Relaxed structures from a DFT study of these cases:
- the reaction Al(N2H4)* + N2H4(g) → Al(N2H4)2* at a top Al atom (originally bonded to 6 F) on α-AlF3(01-12) at its sixfold site
- the reaction Al(N2H4)2* + 3 F* → Al vacancy + AlF3(N2H4)2(g) at a top Al atom (originally bonded to 6 F) on α-AlF3(01-12) at its sixfold site
- the reaction Al* + 3 F* → Al vacancy + AlF3(g) at a top Al atom (originally bonded to 6 F) on α-AlF3(01-12) at its sixfold site
- the reaction Al* + 3 F* + 2 N2H4(g) → Al vacancy + AlF3(N2H4)2(g) at a top Al atom (originally bonded to 6 F) on α-AlF3(01-12) at its sixfold site
- the vacancy left by removing a top Al atom (originally bonded to 6 F) and 3 F on α-AlF3(01-12) at its sixfold site
- the etch reaction AlF3(s) + 2 N2H4(g) → AlF3(N2H4)2(g) of bulk AlF3 (R-3c)
- a top Al atom (originally bonded to 6 F) carrying 1 N2H4 on α-AlF3(01-12) at its sixfold site
- a top Al atom (originally bonded to 6 F) carrying 2 N2H4 on α-AlF3(01-12) at its sixfold site

They can include metastable forms and reference structures, such as a clean host or a free molecule. Learned potentials proposed many of the starting structures, and made any amorphous part.

A slab (Al48F144H8N4), relaxed in r2SCAN+rVV10 with the first 56 atoms held:
204
Lattice="13.872 0 0 0.5614 13.8607 0 0 0 30" pbc="T T F"
F 6.68 0.451 6
F 13.616 0.451 6.001
F 3.353 3.916 6
F 10.285 3.914 6.001
F 6.958 7.379 6.001
F 13.898 7.383 6
F 3.633 10.847 6
F 10.57 10.849 6
F 1.965 0.369 7.363
F 8.901 0.369 7.363
F 3.991 1.794 7.396
F 10.927 1.794 7.397
F 5.574 3.834 7.363
F 12.509 3.834 7.362
F 0.663 5.26 7.395
F 7.6 5.259 7.396
F 2.246 7.3 7.363
F 9.181 7.299 7.362
F 4.272 8.725 7.396
F 11.207 8.725 7.395
F 5.854 10.765 7.363
F 12.791 10.765 7.363
F 0.944 12.19 7.396
F 7.88 12.19 7.396
Al 0.153 0.141 7.579
Al 7.089 0.141 7.579
Al 3.762 3.606 7.579
Al 10.697 3.606 7.58
Al 0.434 7.072 7.579
Al 7.37 7.071 7.579
Al 4.042 10.536 7.579
Al 10.978 10.537 7.579
Al 3.605 0.18 7.966
Al 10.541 0.18 7.967
Al 0.277 3.646 7.966
Al 7.214 3.645 7.967
Al 3.886 7.111 7.966
Al 10.822 7.111 7.965
Al 0.559 10.576 7.966
Al 7.494 10.576 7.966
F 6.93 1.913 8.076
F 13.866 1.913 8.076
F 2.002 3.298 8.083
F 8.938 3.297 8.086
F 3.603 5.378 8.076
F 10.539 5.378 8.075
F 5.611 6.763 8.085
F 12.546 6.763 8.082
F 7.211 8.843 8.075
F 14.147 8.843 8.077
F 2.283 10.227 8.084
F 9.219 10.228 8.083
F 3.883 12.308 8.076
F 10.819 12.308 8.077
F 5.891 13.693 8.084
F 12.827 13.693 8.084
F 4.15 3.342 9.427
F 11.065 3.355 9.438
F 0.816 6.794 9.416
F 7.736 6.799 9.427
F 4.424 10.273 9.422
F 7.993 13.74 9.42
F 11.328 10.281 9.451
F 1.071 13.759 9.464
F 3.354 0.618 9.624
F 10.281 0.586 9.62
F 6.852 4.116 9.582
F 13.833 4.065 9.612
F 3.572 7.534 9.617
F 10.493 7.492 9.617
F 7.194 11.006 9.618
F 14.134 10.995 9.615
F 7.593 2.031 10.848
F 0.68 2.016 10.909
F 2.142 4.077 10.872
F 9.048 4.083 10.865
F 4.279 5.486 10.897
F 11.192 5.452 10.928
F 5.729 7.525 10.892
F 12.663 7.502 10.865
F 0.968 8.926 10.862
F 7.867 8.941 10.901
F 2.424 10.996 10.869
F 9.339 10.99 10.943
F 4.604 12.421 10.89
F 11.508 12.387 10.943
F 5.489 0.643 10.98
F 12.406 0.596 11.017
Al 7.226 0.274 11.147
Al 3.875 3.745 11.136
Al 0.542 7.205 11.128
Al 7.483 7.212 11.138
Al 4.161 10.687 11.138
Al 0.296 0.264 11.235
Al 10.809 3.721 11.185
Al 7.337 3.761 11.241
Al 11.108 10.649 11.22
Al 0.411 3.739 11.332
Al 3.763 0.283 11.374
Al 10.678 0.258 11.375
Al 4.007 7.223 11.351
Al 10.951 7.187 11.354
Al 0.704 10.66 11.354
Al 7.625 10.686 11.353
F 9.47 13.779 11.512
F 10.378 2.039 11.569
F 3.498 2.057 11.635
F 5.608 3.429 11.608
F 12.533 3.41 11.625
F 7.085 5.5 11.617
F 14.034 5.505 11.596
F 2.264 6.88 11.619
F 9.18 6.867 11.617
F 10.692 8.926 11.594
F 3.771 8.982 11.622
F 5.868 10.347 11.594
F 12.841 10.29 11.587
F 14.335 12.41 11.633
F 7.354 12.456 11.638
F 2.605 13.781 11.59
F 3.652 4.227 12.905
F 7.145 7.608 12.905
F 14.089 7.657 12.869
F 10.844 10.978 12.949
F 3.872 11.162 12.886
F 0.169 0.7 12.961
F 7.138 0.808 12.957
F 7.716 3.492 12.984
F 0.897 3.552 13.028
F 10.441 4.116 12.956
F 1.147 10.335 13.046
F 4.186 0.03 13.102
F 10.795 0.056 13.089
F 11.322 6.872 13.063
F 4.393 6.956 13.084
F 7.914 10.371 13.07
F 12.655 4.128 14.236
F 10.914 2.052 14.326
F 12.98 11.054 14.277
F 1.318 12.498 14.328
F 8.197 12.551 14.306
F 4.33 2.202 14.401
F 9.259 7.505 14.405
F 2.365 7.595 14.418
F 11.477 8.954 14.354
F 4.53 9.099 14.434
F 2.21 0.728 14.464
F 0.94 5.638 14.464
Al 0.608 7.385 14.525
Al 4.234 10.852 14.545
F 5.987 11.053 14.494
Al 7.374 0.381 14.621
Al 10.95 3.798 14.648
Al 3.928 3.892 14.568
Al 7.537 7.402 14.564
Al 7.49 3.814 14.652
F 7.759 5.575 14.715
Al 11.247 10.711 14.732
F 12.562 0.04 14.754
Al 0.468 0.366 14.762
Al 0.51 3.882 14.804
F 5.753 4.136 14.791
Al 3.903 0.428 14.936
Al 11.071 7.301 14.889
Al 4.106 7.375 14.901
Al 0.802 10.84 14.865
Al 7.786 10.815 14.886
F 10.864 12.476 14.87
F 0.133 2.161 14.953
F 9.483 10.371 14.975
F 5.744 0.106 15.124
Al 10.886 0.304 15.098
F 7.142 2.145 15.145
F 2.317 3.569 15.141
F 3.82 5.546 15.128
F 10.736 5.503 15.083
F 5.911 7.043 15.122
F 12.88 6.985 15.129
F 0.497 9.012 15.136
F 2.633 10.492 15.131
F 9.12 3.607 15.22
F 7.392 9.012 15.201
F 4.144 12.501 15.175
F 9.015 0.619 15.273
F 13.991 4.232 16.428
F 11.587 10.587 16.392
F 0.473 0.241 16.458
F 3.798 0.932 16.523
N 11.439 3.344 16.534
F 10.704 7.583 16.494
F 3.847 7.717 16.511
F 0.506 11.261 16.452
F 7.573 11.364 16.456
H 12.589 1.71 16.688
N 11.583 1.9 16.711
H 12.336 3.802 16.774
H 11.944 12.202 16.817
N 11.972 13.227 16.956
H 12.963 13.429 17.122
H 10.74 3.68 17.191
H 11.254 1.616 17.639
H 10.288 13.262 18.013
N 11.245 13.569 18.167
H 11.597 12.982 18.92

A slab (Al48F144H8N4), relaxed in r2SCAN+rVV10 with the first 56 atoms held:
204
Lattice="13.872 0 0 0.5614 13.8607 0 0 0 30" pbc="T T F"
F 6.68 0.451 6
F 13.616 0.451 6.001
F 3.353 3.916 6
F 10.285 3.914 6.001
F 6.958 7.379 6.001
F 13.898 7.383 6
F 3.633 10.847 6
F 10.57 10.849 6
F 1.965 0.369 7.363
F 8.901 0.369 7.363
F 3.991 1.794 7.396
F 10.927 1.794 7.397
F 5.574 3.834 7.363
F 12.509 3.834 7.362
F 0.663 5.26 7.395
F 7.6 5.259 7.396
F 2.246 7.3 7.363
F 9.181 7.299 7.362
F 4.272 8.725 7.396
F 11.207 8.725 7.395
F 5.854 10.765 7.363
F 12.791 10.765 7.363
F 0.944 12.19 7.396
F 7.88 12.19 7.396
Al 0.153 0.141 7.579
Al 7.089 0.141 7.579
Al 3.762 3.606 7.579
Al 10.697 3.606 7.58
Al 0.434 7.072 7.579
Al 7.37 7.071 7.579
Al 4.042 10.536 7.579
Al 10.978 10.537 7.579
Al 3.605 0.18 7.966
Al 10.541 0.18 7.967
Al 0.277 3.646 7.966
Al 7.214 3.645 7.967
Al 3.886 7.111 7.966
Al 10.822 7.111 7.965
Al 0.559 10.576 7.966
Al 7.494 10.576 7.966
F 6.93 1.913 8.076
F 13.866 1.913 8.076
F 2.002 3.298 8.083
F 8.938 3.297 8.086
F 3.603 5.378 8.076
F 10.539 5.378 8.075
F 5.611 6.763 8.085
F 12.546 6.763 8.082
F 7.211 8.843 8.075
F 14.147 8.843 8.077
F 2.283 10.227 8.084
F 9.219 10.228 8.083
F 3.883 12.308 8.076
F 10.819 12.308 8.077
F 5.891 13.693 8.084
F 12.827 13.693 8.084
F 4.142 3.344 9.424
F 0.816 6.808 9.421
F 7.738 6.811 9.427
F 11.366 10.225 9.387
F 4.416 10.279 9.431
F 1.129 13.729 9.419
F 8.004 13.745 9.437
F 11.052 3.377 9.467
F 3.333 0.603 9.629
F 10.226 0.602 9.603
F 6.924 4.068 9.622
F 13.847 4.071 9.615
F 3.565 7.542 9.615
F 10.495 7.494 9.618
F 7.151 11.004 9.61
F 14.114 11.006 9.613
F 12.429 0.604 10.79
F 9.324 10.982 10.823
F 11.509 12.374 10.751
F 0.702 2.015 10.889
F 7.606 2.02 10.919
F 2.135 4.078 10.868
F 4.267 5.497 10.892
F 5.719 7.543 10.882
F 12.663 7.518 10.852
F 0.936 8.955 10.884
F 7.859 8.954 10.879
F 2.405 11.001 10.888
F 4.558 12.423 10.913
F 5.484 0.606 10.994
F 9.071 4.071 10.977
F 11.189 5.459 11.013
Al 0.271 0.285 11.132
Al 3.878 3.753 11.137
Al 0.538 7.209 11.133
Al 7.473 7.215 11.141
Al 4.154 10.683 11.145
Al 11.089 10.675 11.074
Al 7.253 0.274 11.172
Al 10.821 3.699 11.249
Al 10.726 0.239 11.333
Al 0.422 3.744 11.35
Al 10.946 7.208 11.349
Al 0.682 10.686 11.343
Al 7.622 10.683 11.336
Al 3.748 0.294 11.376
Al 7.351 3.756 11.364
Al 4.008 7.224 11.353
F 10.43 1.992 11.589
F 3.493 2.055 11.627
F 5.589 3.434 11.604
F 12.565 3.39 11.609
F 7.079 5.526 11.614
F 14.041 5.512 11.616
F 2.257 6.905 11.619
F 9.184 6.913 11.628
F 3.763 8.989 11.623
F 10.7 8.984 11.567
F 5.866 10.364 11.628
F 12.803 10.356 11.609
F 7.382 12.436 11.63
F 14.326 12.445 11.616
F 2.554 13.828 11.633
F 9.513 13.761 11.573
F 10.73 11.155 12.784
F 13.803 0.744 12.89
F 3.567 4.219 12.878
F 7.137 7.696 12.881
F 14.095 7.697 12.869
F 3.842 11.154 12.897
F 11.719 13.756 12.937
F 7.094 0.733 12.961
F 10.574 3.971 13.033
F 4.116 0.029 13.116
F 0.855 3.472 13.059
F 7.672 3.523 13.091
F 4.378 6.966 13.087
F 11.369 7.031 13.052
F 1.081 10.422 13.074
F 7.991 10.386 13.069
F 12.682 4.016 14.328
F 8.137 12.533 14.321
F 5.684 4.145 14.443
F 0.898 5.632 14.387
F 9.295 7.651 14.364
F 4.479 9.105 14.437
F 11.48 9.118 14.383
Al 11.18 10.845 14.398
F 12.916 11.076 14.357
F 1.144 12.565 14.438
Al 0.327 0.449 14.535
F 2.084 0.625 14.47
F 4.247 2.159 14.463
Al 3.95 3.905 14.53
F 7.831 5.659 14.488
Al 0.61 7.362 14.516
Al 7.566 7.392 14.524
F 2.356 7.587 14.456
Al 4.224 10.835 14.546
F 5.983 11.032 14.516
Al 7.311 0.394 14.648
F 11.017 1.862 14.712
Al 10.954 3.813 14.815
Al 3.858 0.417 14.94
Al 0.515 3.887 14.886
Al 7.449 3.892 14.914
Al 4.125 7.346 14.925
Al 11.057 7.345 14.869
Al 0.785 10.813 14.885
Al 7.776 10.817 14.885
F 10.711 5.607 14.957
F 11.039 12.504 14.998
F 0.242 2.082 15.149
F 7.112 2.08 15.098
F 9.186 3.54 15.09
F 2.332 3.579 15.098
F 3.82 5.554 15.145
F 5.931 7.088 15.108
F 12.87 7.057 15.117
F 0.49 9.026 15.125
F 2.58 10.548 15.144
F 9.587 10.522 15.062
F 5.669 0.068 15.153
F 7.453 9.036 15.177
F 4.111 12.473 15.165
F 12.658 0.137 15.381
F 8.932 0.45 15.38
Al 10.835 0.345 15.68
F 10.755 7.806 16.448
F 3.587 0.806 16.537
F 11.326 3.7 16.466
F 7.142 4.23 16.525
F 0.299 4.309 16.485
F 3.852 7.765 16.516
F 14.245 11.233 16.473
F 7.646 11.321 16.483
H 9.932 2.377 17.056
H 12.513 12.185 17.054
N 10.347 1.476 17.299
H 10.063 12.024 17.268
N 11.863 12.946 17.278
H 12.027 2.403 17.746
H 9.669 0.908 17.809
N 10.652 12.512 17.938
H 12.337 13.573 17.938
N 11.47 1.68 18.203
H 10.878 11.85 18.673
H 11.109 2.119 19.046

A slab (Al48F144H8N4), relaxed in r2SCAN+rVV10 with the first 56 atoms held:
204
Lattice="13.872 0 0 0.5614 13.8607 0 0 0 30" pbc="T T F"
F 6.68 0.451 6
F 13.616 0.451 6.001
F 3.353 3.916 6
F 10.285 3.914 6.001
F 6.958 7.379 6.001
F 13.898 7.383 6
F 3.633 10.847 6
F 10.57 10.849 6
F 1.965 0.369 7.363
F 8.901 0.369 7.363
F 3.991 1.794 7.396
F 10.927 1.794 7.397
F 5.574 3.834 7.363
F 12.509 3.834 7.362
F 0.663 5.26 7.395
F 7.6 5.259 7.396
F 2.246 7.3 7.363
F 9.181 7.299 7.362
F 4.272 8.725 7.396
F 11.207 8.725 7.395
F 5.854 10.765 7.363
F 12.791 10.765 7.363
F 0.944 12.19 7.396
F 7.88 12.19 7.396
Al 0.153 0.141 7.579
Al 7.089 0.141 7.579
Al 3.762 3.606 7.579
Al 10.697 3.606 7.58
Al 0.434 7.072 7.579
Al 7.37 7.071 7.579
Al 4.042 10.536 7.579
Al 10.978 10.537 7.579
Al 3.605 0.18 7.966
Al 10.541 0.18 7.967
Al 0.277 3.646 7.966
Al 7.214 3.645 7.967
Al 3.886 7.111 7.966
Al 10.822 7.111 7.965
Al 0.559 10.576 7.966
Al 7.494 10.576 7.966
F 6.93 1.913 8.076
F 13.866 1.913 8.076
F 2.002 3.298 8.083
F 8.938 3.297 8.086
F 3.603 5.378 8.076
F 10.539 5.378 8.075
F 5.611 6.763 8.085
F 12.546 6.763 8.082
F 7.211 8.843 8.075
F 14.147 8.843 8.077
F 2.283 10.227 8.084
F 9.219 10.228 8.083
F 3.883 12.308 8.076
F 10.819 12.308 8.077
F 5.891 13.693 8.084
F 12.827 13.693 8.084
F 4.142 3.345 9.424
F 0.816 6.808 9.421
F 7.738 6.811 9.427
F 11.366 10.225 9.387
F 4.416 10.279 9.431
F 1.13 13.729 9.419
F 8.004 13.745 9.438
F 11.052 3.377 9.467
F 3.334 0.603 9.629
F 10.226 0.602 9.603
F 6.924 4.068 9.622
F 13.847 4.071 9.615
F 3.565 7.542 9.615
F 10.495 7.493 9.618
F 7.151 11.004 9.61
F 14.114 11.005 9.613
F 11.509 12.374 10.75
F 12.429 0.604 10.788
F 9.324 10.981 10.823
F 0.702 2.015 10.889
F 7.606 2.019 10.92
F 2.134 4.078 10.868
F 4.267 5.497 10.892
F 5.719 7.543 10.882
F 12.663 7.518 10.852
F 0.936 8.955 10.884
F 7.859 8.954 10.879
F 2.405 11.001 10.889
F 4.558 12.423 10.913
F 5.485 0.606 10.996
F 9.07 4.071 10.977
F 11.189 5.459 11.014
Al 0.272 0.285 11.131
Al 3.877 3.753 11.137
Al 0.537 7.209 11.133
Al 7.473 7.215 11.141
Al 4.155 10.683 11.145
Al 11.089 10.675 11.073
Al 7.254 0.273 11.174
Al 10.821 3.699 11.249
Al 10.727 0.238 11.332
Al 0.422 3.744 11.35
Al 10.946 7.208 11.349
Al 0.682 10.686 11.343
Al 7.622 10.683 11.336
Al 3.749 0.293 11.376
Al 7.351 3.756 11.364
Al 4.008 7.224 11.353
F 10.431 1.992 11.589
F 3.493 2.054 11.628
F 5.589 3.435 11.604
F 12.564 3.39 11.609
F 7.079 5.526 11.614
F 14.041 5.512 11.616
F 2.257 6.905 11.618
F 9.184 6.913 11.628
F 3.763 8.989 11.623
F 10.7 8.984 11.567
F 5.866 10.364 11.628
F 12.803 10.356 11.609
F 7.383 12.436 11.631
F 14.326 12.445 11.616
F 2.554 13.828 11.633
F 9.514 13.76 11.572
F 10.73 11.155 12.783
F 13.803 0.744 12.889
F 3.566 4.219 12.878
F 7.137 7.696 12.88
F 14.095 7.696 12.869
F 3.843 11.154 12.898
F 11.722 13.756 12.935
F 7.098 0.731 12.964
F 10.573 3.97 13.033
F 4.116 0.029 13.117
F 0.854 3.472 13.059
F 7.672 3.523 13.091
F 4.377 6.966 13.087
F 11.369 7.031 13.052
F 1.08 10.422 13.075
F 7.991 10.387 13.07
F 12.68 4.014 14.329
F 8.139 12.533 14.325
F 5.683 4.145 14.44
F 0.896 5.631 14.389
F 9.295 7.652 14.362
F 4.478 9.105 14.437
F 11.481 9.118 14.381
Al 11.18 10.845 14.396
F 12.915 11.078 14.36
F 1.145 12.564 14.439
Al 0.327 0.448 14.535
F 2.084 0.624 14.469
F 4.246 2.16 14.463
Al 3.949 3.905 14.53
F 7.831 5.66 14.487
Al 0.609 7.362 14.517
Al 7.566 7.392 14.524
F 2.355 7.587 14.458
Al 4.224 10.835 14.547
F 5.983 11.032 14.519
Al 7.313 0.394 14.652
F 11.014 1.861 14.713
Al 10.951 3.812 14.815
Al 3.858 0.417 14.94
Al 0.514 3.886 14.886
Al 7.448 3.892 14.913
Al 4.125 7.346 14.925
Al 11.057 7.345 14.868
Al 0.785 10.812 14.885
Al 7.777 10.817 14.887
F 10.711 5.608 14.955
F 11.034 12.506 14.991
F 0.241 2.08 15.149
F 7.111 2.081 15.099
F 9.184 3.54 15.09
F 2.331 3.579 15.098
F 3.819 5.554 15.145
F 5.93 7.088 15.107
F 12.869 7.057 15.117
F 0.489 9.026 15.124
F 2.58 10.548 15.144
F 9.588 10.521 15.062
F 5.669 0.068 15.154
F 7.453 9.035 15.178
F 4.111 12.473 15.165
F 12.658 0.135 15.38
F 8.931 0.45 15.394
Al 10.836 0.341 15.68
F 10.754 7.807 16.447
F 3.587 0.807 16.537
F 11.322 3.702 16.468
F 7.14 4.229 16.524
F 0.296 4.303 16.486
F 3.853 7.766 16.516
F 14.246 11.232 16.474
F 7.648 11.318 16.486
H 12.509 12.167 17.044
H 9.964 2.375 17.07
N 10.376 1.47 17.305
H 10.057 12.026 17.276
N 11.866 12.932 17.273
H 12.07 2.388 17.721
H 9.704 0.906 17.827
N 10.657 12.507 17.943
H 12.351 13.554 17.929
N 11.517 1.668 18.188
H 10.884 11.839 18.673
H 11.175 2.111 19.036

A slab (Al48F144H8N4), relaxed in r2SCAN+rVV10 with the first 56 atoms held:
204
Lattice="13.872 0 0 0.5614 13.8607 0 0 0 30" pbc="T T F"
F 6.68 0.451 6
F 13.616 0.451 6.001
F 3.353 3.916 6
F 10.285 3.914 6.001
F 6.958 7.379 6.001
F 13.898 7.383 6
F 3.633 10.847 6
F 10.57 10.849 6
F 1.965 0.369 7.363
F 8.901 0.369 7.363
F 3.991 1.794 7.396
F 10.927 1.794 7.397
F 5.574 3.834 7.363
F 12.509 3.834 7.362
F 0.663 5.26 7.395
F 7.6 5.259 7.396
F 2.246 7.3 7.363
F 9.181 7.299 7.362
F 4.272 8.725 7.396
F 11.207 8.725 7.395
F 5.854 10.765 7.363
F 12.791 10.765 7.363
F 0.944 12.19 7.396
F 7.88 12.19 7.396
Al 0.153 0.141 7.579
Al 7.089 0.141 7.579
Al 3.762 3.606 7.579
Al 10.697 3.606 7.58
Al 0.434 7.072 7.579
Al 7.37 7.071 7.579
Al 4.042 10.536 7.579
Al 10.978 10.537 7.579
Al 3.605 0.18 7.966
Al 10.541 0.18 7.967
Al 0.277 3.646 7.966
Al 7.214 3.645 7.967
Al 3.886 7.111 7.966
Al 10.822 7.111 7.965
Al 0.559 10.576 7.966
Al 7.494 10.576 7.966
F 6.93 1.913 8.076
F 13.866 1.913 8.076
F 2.002 3.298 8.083
F 8.938 3.297 8.086
F 3.603 5.378 8.076
F 10.539 5.378 8.075
F 5.611 6.763 8.085
F 12.546 6.763 8.082
F 7.211 8.843 8.075
F 14.147 8.843 8.077
F 2.283 10.227 8.084
F 9.219 10.228 8.083
F 3.883 12.308 8.076
F 10.819 12.308 8.077
F 5.891 13.693 8.084
F 12.827 13.693 8.084
F 4.141 3.338 9.418
F 0.818 6.799 9.418
F 7.744 6.809 9.423
F 4.427 10.27 9.419
F 1.102 13.723 9.415
F 8.027 13.733 9.419
F 11.049 3.359 9.468
F 11.338 10.281 9.454
F 3.292 0.608 9.614
F 10.213 0.598 9.607
F 6.92 4.079 9.616
F 13.844 4.07 9.614
F 3.569 7.541 9.613
F 10.505 7.516 9.617
F 7.196 11.007 9.616
F 14.119 11.006 9.612
F 5.458 0.608 10.882
F 12.395 0.579 10.859
F 0.684 2.005 10.864
F 7.602 2.021 10.874
F 2.134 4.065 10.867
F 4.273 5.488 10.877
F 11.21 5.468 10.933
F 5.732 7.539 10.876
F 12.675 7.517 10.863
F 0.961 8.941 10.869
F 7.879 8.954 10.879
F 2.417 10.999 10.859
F 9.351 11 10.948
F 4.559 12.418 10.879
F 11.489 12.397 10.898
F 9.07 4.068 10.966
Al 0.276 0.273 11.123
Al 7.21 0.283 11.13
Al 3.879 3.747 11.132
Al 0.549 7.201 11.13
Al 7.486 7.213 11.139
Al 4.163 10.676 11.13
Al 10.825 3.734 11.246
Al 11.107 10.661 11.212
Al 3.744 0.287 11.346
Al 10.674 0.269 11.316
Al 0.422 3.736 11.349
Al 4.02 7.216 11.346
Al 10.958 7.198 11.349
Al 0.705 10.67 11.335
Al 7.348 3.754 11.353
Al 7.631 10.682 11.352
F 3.49 2.046 11.616
F 10.428 2.013 11.618
F 5.589 3.423 11.591
F 12.562 3.386 11.609
F 7.083 5.52 11.614
F 14.048 5.503 11.618
F 2.269 6.89 11.613
F 9.196 6.892 11.616
F 3.77 8.981 11.614
F 10.71 8.955 11.615
F 12.842 10.332 11.613
F 5.873 10.359 11.605
F 7.369 12.449 11.614
F 14.332 12.434 11.618
F 2.555 13.813 11.614
F 9.48 13.813 11.607
F 13.833 0.742 12.858
F 6.927 0.76 12.875
F 3.581 4.213 12.871
F 7.166 7.689 12.875
F 14.111 7.681 12.865
F 3.855 11.147 12.872
F 10.598 4.122 12.997
F 10.868 11.077 12.966
F 11.604 13.823 13.025
F 4.147 0.015 13.066
F 0.854 3.448 13.057
F 7.662 3.474 13.072
F 4.405 6.946 13.069
F 11.36 6.931 13.055
F 1.151 10.401 13.05
F 7.969 10.4 13.075
F 11.202 2.048 14.327
F 12.724 4.122 14.346
F 11.53 9.027 14.345
F 13.016 11.083 14.335
F 2.133 0.678 14.38
F 4.283 2.151 14.424
F 0.972 5.617 14.397
F 7.853 5.632 14.431
F 2.391 7.597 14.415
F 9.318 7.61 14.422
F 4.543 9.086 14.401
F 1.284 12.555 14.441
F 8.147 12.557 14.376
Al 0.401 0.431 14.493
Al 7.283 0.422 14.521
Al 3.972 3.893 14.522
F 5.707 4.131 14.457
Al 0.651 7.342 14.504
Al 7.581 7.366 14.52
Al 4.26 10.82 14.517
F 5.999 11.049 14.471
F 9.045 0.644 14.632
Al 11.277 10.762 14.708
Al 10.866 0.381 14.791
Al 10.989 3.837 14.797
Al 3.879 0.409 14.898
Al 0.542 3.874 14.891
Al 7.484 3.875 14.903
Al 4.153 7.339 14.902
Al 11.098 7.321 14.865
Al 0.856 10.8 14.852
Al 7.78 10.802 14.897
F 12.638 0.042 15.036
F 9.219 3.509 15.006
F 9.54 10.472 15.037
F 5.668 0.07 15.106
F 0.233 2.047 15.144
F 7.122 2.055 15.138
F 2.355 3.541 15.085
F 3.825 5.544 15.127
F 10.745 5.594 15.087
F 5.948 7.038 15.098
F 12.916 7.013 15.114
F 0.515 9.002 15.116
F 2.639 10.486 15.116
F 4.108 12.47 15.113
F 11.057 12.515 15.063
F 7.435 9.006 15.157
F 11.309 3.425 16.413
F 3.572 0.795 16.489
F 0.338 4.275 16.494
F 7.214 4.25 16.508
F 3.866 7.77 16.487
F 10.841 7.821 16.461
F 0.526 11.173 16.467
F 7.552 11.263 16.489
N 11.687 10.424 16.648
N 10.657 0.75 16.744
H 12.557 9.896 16.743
H 10.055 1.566 16.885
H 10.956 9.794 16.984
H 12.28 1.797 17.145
H 10.772 13.78 17.138
H 12.599 12.067 17.264
N 11.896 0.917 17.492
N 11.733 11.592 17.514
H 11.631 1.12 18.453
H 11.888 11.251 18.46
